α-Al2O3 [R-3c], Mg on Al's site next to Y on Al's site, charge +2, spin 3/2, about C1 symmetry, nucleus: O with 2 Al at 1.91 to 1.92 Å, 1 Mg at 2.00 Å, 1 Y at 2.12 Å and 1 O at 2.18 Å, 2.62 Å from the atom with the most spin | r2SCAN on HSE06 geometries (remark: in a test radical the isotropic part was over 25% off the all-electron value) | isotropic part of the ¹⁷O hyperfine tensor -25.3 MHz | A_dip(¹⁷O) (A∥ = A_iso + 2A_dip) -16.0 MHz
monoclinic HfO2 [#14], Ti–Lu complex (Ti_Hf–Lu_Hf), charge +2, spin 3/2, about C1 symmetry, nucleus: O with 2 Hf at 2.17 to 2.19 Å, 1 Ti at 2.21 Å and 2 O at 2.47 to 2.48 Å, 2.47 Å from the atom with the most spin | DD-PBE0 on HSE06 geometries | isotropic part of the ¹⁷O hyperfine tensor -14.3 MHz | A_dip(¹⁷O) (A∥ = A_iso + 2A_dip) -39.1 MHz | ¹⁷O NQCC -13.3 MHz | Voronoi spin population of the atom 0.783 electrons